Simulation summary

Ga₂O₃ (amorphous), O atom (bonded to 3 Ga; 3.82 Å from the defect) at interstitial H (charge +1; as a hydroxyl; nearest metals Ga at 2.3 Å, Ga at 2.4 Å, Ga at 2.5 Å, Ga at 2.7 Å and Ga at 3.1 Å) by r²SCAN (remark: such values missed their lab check; a learned potential made the glass) → quadrupole coupling C_Q of ¹⁷O 4.18 MHz, field-gradient asymmetry η 0.09
reduced-density amorphous InGaZnO₄ (ρ = 5.53 g cm⁻³), O atom (bonded to 2 Ga and 1 Zn at 1.85 to 1.99 Å), defect-free, quenched sample 1 by r2SCAN with semicore states (remark: such values missed their lab check; a learned potential made the glass) → quadrupole coupling C_Q of ¹⁷O 4.79 MHz
amorphous In-Ga oxide (In:Ga = 1:2), O atom (bonded to 3 Ga; to 1 In and 3 Ga without the defect; 2.77 Å from the defect) at an O vacancy holding one H (charge -1; as H on metal; the missing O was bonded to 1 In and 3 Ga; nearest metals In at 2.0 Å, Ga at 2.1 Å, Ga at 2.2 Å, Ga at 2.4 Å and Ga at 3.2 Å) by r²SCAN (remark: such values missed their lab check; a learned potential made the glass; metals trap two of the electrons, and in HSE06 such forms are almost never as stable as charge +1) → quadrupole coupling C_Q of ¹⁷O 3.68 MHz, field-gradient asymmetry η 0.67
amorphous In-Ga-Zn oxide (In:Ga:Zn = 2:2:1), O atom (bonded to 2 In and 1 Ga at 1.84 to 2.16 Å), defect-free, quenched sample 4 by r²SCAN (remark: such values missed their lab check; a learned potential made the glass) → quadrupole coupling C_Q of ¹⁷O 4.63 MHz, field-gradient asymmetry η 0.70
amorphous Ga-Zn oxide (Ga:Zn = 2:1), O atom (bonded to 2 Ga and 1 Zn at 1.84 to 1.94 Å), defect-free, quenched sample 1 by r²SCAN (remark: such values missed their lab check; a learned potential made the glass) → quadrupole coupling C_Q of ¹⁷O 5.37 MHz, field-gradient asymmetry η 0.51
amorphous In-Ga-Zn oxide (In:Ga:Zn = 5:1:6), O atom (bonded to 1 In, 1 Ga and 2 Zn; 3.20 Å from the defect) at an O vacancy holding two H (charge 0; as two H on metals; the missing O was bonded to 1 In and 3 Zn; nearest metals Zn at 1.9 Å, Zn at 1.9 Å, In at 2.1 Å, Zn at 2.2 Å and In at 3.6 Å) by r²SCAN (remark: such values missed their lab check; a learned potential made the glass) → quadrupole coupling C_Q of ¹⁷O -3.53 MHz, field-gradient asymmetry η 0.38
amorphous mixed oxide of indium, gallium and zinc in the atomic proportions 3:1:2, O atom (bonded to 1 In and 3 Zn at 1.91 to 2.22 Å), defect-free, quenched sample 6 by LAK on r2SCAN geometries (remark: such values missed their lab check; a learned potential made the glass) → quadrupole coupling C_Q of ¹⁷O 4.18 MHz
amorphous mixed oxide of indium, gallium and zinc in the atomic proportions 5:1:3, O atom (bonded to 2 In and 1 Zn; to 2 In and 2 Zn without the defect; 1.71 Å from the defect) at an O vacancy holding two H (charge +2; as one H on metal and a hydroxyl; the missing O was bonded to 3 In and 1 Zn; nearest metals In at 2.1 Å, In at 2.1 Å, In at 2.6 Å, Zn at 2.7 Å and In at 3.6 Å) by LAK on r2SCAN geometries (remark: such values missed their lab check; a learned potential made the glass; includes a lasting rearrangement of the glass) → quadrupole coupling C_Q of ¹⁷O 3.17 MHz
amorphous oxide of In and Ga in the atomic ratio 3:1, O atom (bonded to 2 In and 1 Ga; 2.88 Å from the defect) at interstitial H (charge -1; as a hydroxyl; nearest metals In at 2.6 Å, In at 2.6 Å, In at 3.2 Å, Ga at 3.2 Å and In at 3.3 Å) by HSE06 on r2SCAN geometries (remark: such values missed their lab check; a learned potential made the glass; it may ionize in a larger cell; metals trap two of the electrons, and in HSE06 such forms are almost never as stable as charge +1) → quadrupole coupling C_Q of ¹⁷O 4.74 MHz
amorphous oxide of In and Ga in the atomic ratio 1:1, O atom (bonded to 2 In and 1 Ga; 3.50 Å from the defect) at an O vacancy (charge 0; the missing O was bonded to 3 In; nearest metals In at 1.7 Å, In at 1.9 Å, In at 2.6 Å, Ga at 3.4 Å and Ga at 3.5 Å) by HSE06 on r2SCAN geometries (remark: such values missed their lab check; a learned potential made the glass) → quadrupole coupling C_Q of ¹⁷O 4.67 MHz
amorphous oxide of Ga and Zn in the atomic ratio 5:1, O atom (bonded to 3 Ga at 1.85 to 1.92 Å), defect-free, quenched sample 1 by r²SCAN (remark: such values missed their lab check; a learned potential made the glass) → quadrupole coupling C_Q of ¹⁷O 6.08 MHz, field-gradient asymmetry η 0.21
amorphous In-Ga-Zn oxide (In:Ga:Zn = 2:1:2), O atom (bonded to 3 In and 1 Ga at 1.97 to 2.60 Å), defect-free, quenched sample 3 by HSE06 on r2SCAN geometries (remark: such values missed their lab check; a learned potential made the glass) → quadrupole coupling C_Q of ¹⁷O 3.97 MHz
amorphous oxide of In and Ga in the atomic ratio 1:5, O atom (bonded to 3 Ga; 2.56 Å from the defect) at an O vacancy (charge 0; the missing O was bonded to 3 Ga; nearest metals Ga at 1.4 Å, Ga at 1.5 Å, Ga at 2.3 Å, Ga at 2.7 Å and Ga at 3.4 Å) by LAK on r2SCAN geometries (remark: such values missed their lab check; a learned potential made the glass; includes a lasting rearrangement of the glass) → quadrupole coupling C_Q of ¹⁷O 4.83 MHz
amorphous mixed oxide of indium, gallium and zinc in the atomic proportions 4:2:3, O atom (bonded to 2 In, 1 Ga and 1 Zn; to 1 In, 1 Ga and 1 Zn without the defect; 2.85 Å from the defect) at interstitial H (charge -1; as H on metal; nearest metals In at 1.8 Å, Ga at 2.3 Å, Ga at 2.7 Å, Zn at 2.8 Å and Zn at 3.0 Å) by r²SCAN (remark: such values missed their lab check; a learned potential made the glass; usually not the lowest form at this charge) → quadrupole coupling C_Q of ¹⁷O -2.83 MHz, field-gradient asymmetry η 0.28
amorphous In-Ga-Zn oxide (In:Ga:Zn = 3:2:1), O atom (bonded to 2 In and 2 Ga; 3.46 Å from the defect) at interstitial H (charge +1; as a hydroxyl; nearest metals In at 2.5 Å, In at 2.7 Å, In at 2.7 Å, In at 2.9 Å and Ga at 2.9 Å) by HSE06 on r2SCAN geometries (remark: such values missed their lab check; a learned potential made the glass) → quadrupole coupling C_Q of ¹⁷O 3.94 MHz
amorphous mixed oxide of indium, gallium and zinc in the atomic proportions 1:1:2, O atom (bonded to 1 In and 3 Zn at 1.93 to 2.11 Å), defect-free, quenched sample 2 by r2SCAN with semicore states (remark: such values missed their lab check; a learned potential made the glass) → quadrupole coupling C_Q of ¹⁷O 2.33 MHz